Calculated properties

compound & space group & case & method & ionization energy [eV] \\
\hline
In$_{2}$Ga$_{3}$AsSb$_{4}$(11-20) surface & No. 160 & t$_{film}$ = 8.8 Å & GGA-PBEsol & 4.64 \\